Computed values

r2SCAN+rVV10 predicts that a sheet of LiSnBr3 [Cmc21] (1 layer) has an E_vac − E_VBM of 6.61 eV. hybrid DFT (HSE06) gives the (001) surface of Pb4CdS5 [I4/m] (11.7 Å film) an E_vac − E_VBM of 4.88 eV. DFT-LDA predicts that the (110) surface plane of Pb3S2Br2 [No. 12] (8.0 Å film) has an E_vac − E_VBM of 5.83 eV. N12-SX predicts that the (100) surface of LaZnPO [P4/nmm] (12.0 Å film) has an E_vac − E_VBM of 4.05 eV. hybrid DFT (HSE06) predicts that the (010) surface plane of Zn3SSe2 [No. 9] (5.9 Å film) has an E_vac − E_VBM of 6.33 eV. DFT (r2SCAN) predicts that a (001) slab of Ni2PtF8 (about 8 Å thick (on the ordered crystal's own axes), with Cl for the outermost F) has an E_vac − E_VBM of 7.36 eV. DFT-LDA gives a 2D sheet of Mg2Al2S2Se3 an E_vac − E_VBM of 4.94 eV. DFT (r2SCAN) gives the (110) surface of La3AgO6 [P2/m] (9.5 Å film) an E_vac − E_VBM of 5.58 eV.